Simulation summary

| crystal | symmetry | theory | remark | formation energy [eV per atom] | experiment |
|---|---|---|---|---|---|
| LiPbBr<sub>3</sub> | P2<sub>1</sub>/m | hybrid DFT (HSE06) | - | -1.32 | - |
| Cd<sub>2</sub>Mn<sub>3</sub>SSe<sub>4</sub> | R3m | MACE-MPA-0 (machine-learned potential) | not the ground state | -0.51 | - |
| La<sub>3</sub>AuCu<sub>2</sub> | P4/mmm | DFT (r2SCAN) | - | -0.36 | - |
| KCdSbBr<sub>6</sub> | P312 | DFT-PBEsol | - | -1.09 | - |
| Ga<sub>3</sub>AlSbN<sub>3</sub> | Pm | DFT (r2SCAN) | - | -0.39 | - |
| CdAt<sub>3</sub> | C2 | PET-MAD-S 1.6 (machine-learned potential) | - | -0.63 | - |
| Sr<sub>5</sub>In | R32 | hybrid DFT (HSE06) | doubtful: it includes the strain energy of another functional's geometry | -0.01 | - |
| Na<sub>2</sub>ZnO<sub>2</sub> | Ibam | DFT (r2SCAN) | - | -1.51 | Na2ZnO2 (phase not stated): formation enthalpy -1.63 eV/atom (298 K) |
| BaSrZnSi | R3m | DFT (LDA) | - | -0.33 | - |
| PbZnTe<sub>2</sub> | P-4m2 | MACE-MPA-0 (machine-learned potential) | - | -0.32 | - |
| ZrNbN<sub>2</sub> | Pmma | hybrid DFT (HSE06) | - | -1.48 | - |
| Ta<sub>2</sub>Nb<sub>2</sub>CN | P3m1 | hybrid DFT (HSE06) | - | -0.84 | - |
| SrLaZn2Sb2 | P-3m1 | OFR2 | doubtful: it includes the strain energy of another functional's geometry | -0.76 | - |
| Hg2GeTe4 | I-4 | DFT (LDA) | doubtful: it includes the strain energy of another functional's geometry | -0.07 | - |
| vacancy-ordered double perovskite cesium titanium bromide | - | TM | - | -1.79 | formation enthalpy -1553 kJ/mol |
| TaNb<sub>2</sub>Os<sub>3</sub>Rh<sub>6</sub> | C2/m | DFT-PBEsol | - | -0.39 | - |
| ordered AgIn<sub>0.25</sub>Ga<sub>0.75</sub>Sb | Pm | DFT-PBEsol | - | 0.06 | - |
| Na<sub>2</sub>YAgI<sub>2</sub>Br<sub>4</sub> | P1 | WC | - | -1.47 | - |
| La<sub>2</sub>YCuO<sub>6</sub> | P2/m | r2SCAN+D3(BJ) | doubtful: it includes the strain energy of another functional's geometry | -3.00 | - |
| HfTa<sub>2</sub>C<sub>3</sub> | P-3m1 | MS1 | - | -0.48 | - |
| ordered PbS<sub>0.8</sub>Te<sub>0.2</sub> | C2/m | PET-OMAD-S (machine-learned potential) | - | -0.50 | - |
| BaSrPt2As2 | P-3m1 | MACE-MPA-0 (machine-learned potential) | - | -1.00 | - |
| Li2ZnGeTe4 | I-42m | PBEsol+D3(BJ) | doubtful: it includes the strain energy of another functional's geometry | -0.38 | - |
| TaZrMoS<sub>6</sub> | P3m1 | DFT-PBEsol | doubtful: it includes the strain energy of another functional's geometry | -1.17 | - |
| SrAg<sub>2</sub>Se<sub>2</sub> | I4/mmm | PET-OMat-S (machine-learned potential) | - | -0.81 | - |
| TiRhCu<sub>4</sub> | F-43m | DFT (r2SCAN) | - | -0.19 | - |
| WPt<sub>2</sub>In | P4/mmm | DFT (LDA) | - | -0.27 | - |
| LuZrPSe | R3m | DFT (r2SCAN) | - | -1.67 | - |
| RbAuICl | R3m | WC | - | -0.95 | - |
| TeSeO4 | Ima2 | DFT-PBEsol | - | -0.93 | - |
| MgLaScIn | F-43m | rev-vdW-DF2 | - | -0.29 | - |
| Ca3CoO6 | C2/m | hybrid DFT (HSE06) | - | -1.85 | - |